Simulation summary

BaMgSe<sub>2</sub>O<sub>6</sub> (R-3) by r2SCAN+D3(BJ) => hole eff. mass (directional harmonic avg.) 3.429 m_e
Pt3Rh (Pm-3m), at 2 GPa by hybrid DFT (HSE06) => N(E) within ~0.2 eV of E<sub>F</sub> 1.296 states/eV per atom
Pb5SnS4Se2 (P-3m1), +1.2% biaxial strain in the (11-20) plane by DFT (r2SCAN) => average volume per atom 27.6 A^3/atom
orthorhombic Hf2MnPt4V (Cmmm), lattice parameters set to Mo2MnVPt4 values by r2SCAN+rVV10 => total magnetic moment per atom 0.69 Bohr magnetons per atom
MnIrTe (F-43m) by LDA+SOC => N(E) within ~0.2 eV of E<sub>F</sub> 0.461 states/eV per atom, highest spin moment of any atom 3.542 Bohr magnetons, max. abs. orbital moment on a single atom 0.088 Bohr magnetons
In5SnSb3Te (P1) by r2SCAN+SOC => computed band gap E<sub>g</sub> 0.00 eV
CsNbOBrCl3 (P1) by DFT (PBEsol) (remark: without LO-TO splitting) => top zone-centre optical mode 729 cm-1
Ti<sub>3</sub>Ru<sub>2</sub>Cu (P4/mmm) by DFT (r2SCAN) => average volume per atom 14.4 A^3/atom
HfWS<sub>2</sub>Te<sub>2</sub> (P3m1) by rVV10 => N(E) within ~0.2 eV of E<sub>F</sub> 0.395 states/eV per atom
ZnHg<sub>3</sub>W<sub>2</sub>O<sub>8</sub> (P1) by DFT (r2SCAN) => density ρ 8.664 g cm⁻³, avg. NN distance r<sub>NN</sub> 1.926 Å, a-axis length 4.927 Å, lattice constant b 6.909 Å, unit-cell parameter c 7.495 Å, Zn–neighbour distance averaged over the 4 closest atoms 2.107 Å
HfCuGa (P-6m2) by DFT (LDA) => computed band gap E<sub>g</sub> 0.00 eV
Bi<sub>3</sub>SbS<sub>4</sub>O<sub>4</sub> (Amm2) by DFT (PBEsol) (remark: doubtful: the cell and its end members may not have kept one structure) => ΔE<sub>mix</sub> vs. I4/mmm BiSO and I4/mmm SbSO -4.455 meV per atom
RuCo<sub>2</sub>GeSi<sub>2</sub> (P4mm) by hybrid DFT (HSE06) => lowest zone-center optical phonon frequency (negative if imaginary) 99.19 cm-1
Ag<sub>2</sub>CaSnS<sub>4</sub> (I-42m) by PET-MAD-S 1.6 (machine-learned potential) => formation energy -0.83 eV atom⁻¹
Cd<sub>3</sub>Se<sub>2</sub>Te (P3m1) by sX-LDA => computed band gap E<sub>g</sub> 0.72 eV
YNi<sub>3</sub>Au<sub>2</sub> (P6/mmm) by MACE-MPA-0 (machine-learned potential) => bulk modulus 138 GPa